Computed values

crystal	symmetry	functional	calculated smallest direct gap [eV]
BaSr2ZrSn2O9	P3m1	GW (G0W0 from r²SCAN)	5.426